1. O–H protonic defect at the 180° DW on (110) in tetragonal PbTiO3, under SrTiO3 epitaxial constraint on a and b, charge state +1, defect at (0.5, 0.5, 0) in paraelectric-cell coordinates, wall area per defect 91 Å²: r2SCAN on r2SCAN+rVV10 geometries (remark: not checked against measurements) barrier to domain-wall motion in the defect-free reference, same wall area 0.353 eV
2. W dopant on the Hf site at the 180° (100) domain wall in orthorhombic Pca2_1 HfO2, tetragonal pattern reversed, polar layers in register, charge +2, defect at (0, 0, 0) in the non-polar parent cell, one defect per 51 Å² of wall, wall moving with O crossing the cation plane: PBEsol on r2SCAN+rVV10 geometries (remark: not checked against measurements) barrier to domain-wall motion in the defect-free reference, same wall area 0.103 eV
3. N dopant on the O site at the 180° (010) domain wall in orthorhombic Pca2_1 HfO2, with the tetragonal pattern kept and the polar layers in register, at -2% biaxial strain across the polar axis, charge -1, defect at (0.25, 0.75, 0.25) of the non-polar parent's cell, 3-fold O site, one defect per 52 Å² of wall, wall moving with oxygen staying in its cation tetrahedron: LDA on r2SCAN+rVV10 geometries (remark: not checked against measurements; may be far too low, as this method favours a form midway through the step) barrier to domain-wall motion in the defect-free reference, same wall area 0.064 eV
4. Cd_Al at the 180° domain wall parallel to (11-20) in hexagonal wurtzite AlN, armchair domain wall, defect charge -1, wall area per defect 107 Å², moving as a flat plane: HSE06 on r2SCAN+rVV10 geometries (remark: not checked against measurements) barrier to domain-wall motion in the defect-free reference, same wall area 2.017 eV